RPBE run on the (30-31) twin boundary in WC-type MoP (remark: not checked against measurements) finished: grain boundary formation energy = 1.325 J/m^2
PBEsol run on the Σ13 (510)[001] symmetric tilt grain boundary in CsCl-type NiAl (remark: not checked against measurements) finished: grain boundary formation energy = 1.093 J/m^2
PBEsol run on the asymmetric 26.5° grain boundary (7 -12 4)/(-13 -6 2) (Σ19) in fcc Ir (remark: not checked against measurements) finished: GBE = 2.29 J/m^2
RPBE run on Σ3 (111)[1-10] symmetric tilt grain boundary in CsCl-type RhAl (remark: not checked against measurements) finished: grain boundary formation energy = 1.452 J/m^2
PBEsol run on Σ3 (22-1)/(001)[1-10] asymmetric tilt grain boundary in L12 Al3Sc (remark: not checked against measurements) finished: grain boundary formation energy = 0.877 J/m^2
r2SCAN run on the Σ61 (954)[-111] symmetric tilt grain boundary in fcc Rh (remark: this method missed its lab check) finished: GBE = 1.348 J/m^2, area-normalised excess volume = 0.26 Å
r2SCAN run on asymmetrical tilt grain boundary Σ3 (55-1)/(117), rotation axis [1-10], in fcc Cu (remark: this method missed its lab check) finished: GBE = 0.557 J/m^2, area-normalised excess volume = 0.14 Å
r2SCAN run on Σ29 (423)[11-2] symmetric tilt grain boundary in bcc Mo (remark: this method missed its lab check) finished: GBE = 2.058 J/m^2, area-normalised excess volume = 0.22 Å